First-principles data

Calculations on Ga4BAs5 in No. 119 (+1% uniaxial strain along [100]) with r²SCAN yield an energy relative to the unstrained cell of 0.877 meV/atom and a uniaxial stress, positive in tension of 1.339 GPa.

With SevenNet-0 (machine-learned potential), we obtain for antiperovskite Gd3AlC (-2.4% biaxial strain in the (001) plane) an energy relative to the unstrained cell of 14.70 meV/atom and a mean in-plane stress, positive in tension of -4.351 GPa.

With PET-OMat-S (machine-learned potential), we obtain for Si2CGe in No. 122 (-2.25% biaxial strain in the (001) plane, other dimensions held) an energy relative to the unstrained cell of 14.69 meV/atom and a mean in-plane stress, positive in tension of -7.254 GPa.

Calculations on ZnAl2SeTe3 in No. 1 (-2.25% uniaxial strain along [001]) with vdW-DF-C09 yield an energy relative to the unstrained cell of 2.494 meV/atom and a uniaxial stress, positive in tension of -1.244 GPa.

With PET-MAD-S 1.6 (machine-learned potential), we obtain for BaZnO2 in No. 152 (-2% uniaxial strain along [1-100]) an energy relative to the unstrained cell of 1.617 meV/atom and a uniaxial stress, positive in tension of -1.613 GPa.

With optB88-vdW, we obtain for Cu2Al2SeSTe2 in No. 5 (-1.5% uniaxial strain along [010]) an energy relative to the unstrained cell of 0.726 meV/atom and a uniaxial stress, positive in tension of -0.646 GPa.

With OFR2, we obtain for Rb2In2PbSn in No. 99 (+5.4% shear strain between [001] and [110]) an energy relative to the unstrained cell of 2.210 meV/atom and a shear stress of 0.398 GPa.

Calculations on NbRh in No. 123 (+1.2% shear strain between [100] and [001]) with CHGNet 0.3.0 (machine-learned potential) yield an energy relative to the unstrained cell of 0.296 meV/atom and a shear stress of 0.515 GPa.